We ran r²SCAN+D4 on C4H4BBr (space group P21212, #18) and found that its net moment is 0.00 μB per atom. We ran DFT (r2SCAN) on Gd3 Li1 O16 Si1 W3 (space group P-4, #81) (window: 650 1000) and found that its highest vibration at Γ, without the longitudinal shift is 943 cm⁻¹. We ran rev-vdW-DF2 on H1 Hf2 Re1 (space group Immm, #71) and found that its density is 15.31 g/cm³, its energy above competing phases is 282 meV/atom and its states at Fermi level is 0.95 per eV per atom. We ran PBEsol, with the gap widened to HSE06's on Mg3TeO6 (space group R3) (carriers: electrons) and found that its electronic permittivity with the gap widened to HSE06's is 3.1 and its static permittivity with the gap widened to HSE06's is 8.9.